Simulation summary

Zn6Co6Sc (Immm)
functional: r²SCAN
average volume per atom: 13.2 Å^3/atom

Mn3B (I-4)
functional: r²SCAN
average volume per atom: 10.2 Å^3/atom

Sn3LiCl7 (C222_1)
functional: r2SCAN+rVV10
average volume per atom: 27.8 Å^3/atom

Ra2BiCmO6 (C2/m)
functional: r²SCAN
average volume per atom: 17.1 Å^3/atom

CuAu3In (Pmmn)
functional: r²SCAN
average volume per atom: 18.4 Å^3/atom

PuCrCsO6 (Imma)
functional: r²SCAN
average volume per atom: 15.3 Å^3/atom

Cu4Ni4Ca3 (I-43m)
functional: r²SCAN
average volume per atom: 17.0 Å^3/atom

Ti3Pt2Ga (P4/mmm)
functional: r²SCAN
average volume per atom: 15.5 Å^3/atom

Zn8Ni4Mg (I4/mmm)
functional: r²SCAN
average volume per atom: 13.4 Å^3/atom

C12H9ClMnN8 (P-1)
functional: r2SCAN+rVV10
average volume per atom: 10.9 Å^3/atom

Fe4La11Ge6 (C2/m)
functional: r²SCAN
average volume per atom: 27.1 Å^3/atom

Y6Zn5In (Immm)
functional: r²SCAN
average volume per atom: 23.4 Å^3/atom